Simulation summary

HSE06 run on wurtzite zinc oxide [P63mc], complex formed by substitutional Cu on the Zn site and substitutional Sn on the Zn site (CuZn–SnZn), charge +2, spin 1/2, about C1 symmetry, nucleus: Zn with 4 O at 1.93 to 2.06 Å, 3.32 Å from the atom with the most spin finished: quadrupole coupling eQVzz/h of ⁶⁷Zn = 19.6 MHz, field-gradient asymmetry η = 0.38, net spin on the atom (in its Voronoi cell) = 0.002 electrons, net d spin on the atom (in its PAW sphere) = 0.002 electrons
r²SCAN on HSE06 geometries run on monoclinic IGZO [P2/m], substitutional W on the Ga site (WGa), Ga and Zn ordered in rows, charge +2, spin 1/2, about Cs symmetry, nucleus: Zn with 4 O at 1.92 to 2.06 Å, 3.3 Å from the atom with the most spin, mean of 2 alike (remark: sensitive to the k-mesh) finished: quadrupole coupling eQVzz/h of ⁶⁷Zn = 14.1 MHz, net spin on the atom (in its Voronoi cell) = 0.001 electrons